## a-GaZnO (Ga:Zn = 2:1), hydroxyl's O at interstitial H (charge +1)
r²SCAN with a full core hole results
remark: such values missed their lab check; a learned potential made the glass; some sites include a lasting rearrangement of the glass
O K-edge XAS centroid shift std. dev. (1σ, 32 sites): 0.25 eV
O K-edge XAS centroid shift versus the same atom in the defect-free cell, averaged over 12 sites with 2 Ga neighbours: 0.96 eV
mean O K-edge XAS centroid shift for the 10 sites bonded to 1 Ga and 1 Zn, relative to the same atom in the defect-free structure: 0.87 eV
mean O K-edge XAS centroid shift for the 8 sites bonded to 1 Ga and 2 Zn, relative to the same atom in the defect-free structure: 0.71 eV

## amorphous oxide with a metal composition of In:Ga:Zn = 1:4:1, hydroxyl's O at interstitial H (charge +1)
r²SCAN with half a core hole results
remark: such values missed their lab check; a learned potential made the glass; some sites include a lasting rearrangement of the glass
O K-edge XAS centroid shift std. dev. (1σ, 32 sites): 0.30 eV
O K-edge XAS centroid shift versus the same atom in the defect-free cell, averaged over 7 sites with 2 Ga neighbours: 1.10 eV
mean O K-edge XAS centroid shift for the 6 sites bonded to 1 Ga and 1 Zn, relative to the same atom in the defect-free structure: 1.44 eV
mean O K-edge XAS centroid shift for the 6 sites bonded to 1 In and 1 Ga, relative to the same atom in the defect-free structure: 1.48 eV
mean O K-edge XAS centroid shift for the 3 sites bonded to 1 In and 2 Ga, relative to the same atom in the defect-free structure: 1.33 eV
mean O K-edge center-of-mass shift with respect to the defect-free structure at the same site, 4 sites bonded to 1 In, 1 Ga and 1 Zn: 1.36 eV

## amorphous In-Ga-Zn oxide (In:Ga:Zn = 10:1:1), hydroxyl's O at interstitial H (charge +1)
LAK with a full core hole on r²SCAN geometries results
remark: such values missed their lab check; a learned potential made the glass; some sites aren't minima in HSE06; some sites include a lasting rearrangement of the glass
O K-edge XAS centroid shift std. dev. (1σ, 28 sites): 0.22 eV
O K-edge XAS centroid shift versus the same atom in the defect-free cell, averaged over 6 sites with 2 In neighbours: 0.99 eV
mean O K-edge XAS centroid shift for the 7 sites bonded to 2 In and 1 Zn, relative to the same atom in the defect-free structure: 0.98 eV
O K-edge XAS centroid shift versus the same atom in the defect-free cell, averaged over 13 sites with 3 In neighbours: 1.02 eV

## a-InGaO (In:Ga = 1:5), O atom (of those within 4 Å) whose 1s level changes most at an O vacancy (charge 0)
LAK with a full core hole on r²SCAN geometries results
remark: such values missed their lab check; a learned potential made the glass; some sites include a lasting rearrangement of the glass
O K-edge XAS centroid shift std. dev. (1σ, 32 sites): 0.26 eV
O K-edge XAS centroid shift versus the same atom in the defect-free cell, averaged over 4 sites with 2 Ga neighbours: -0.11 eV
O K-edge XAS centroid shift versus the same atom in the defect-free cell, averaged over 15 sites with 3 Ga neighbours: -0.02 eV
mean O K-edge XAS centroid shift for the 11 sites bonded to 1 In and 2 Ga, relative to the same atom in the defect-free structure: -0.02 eV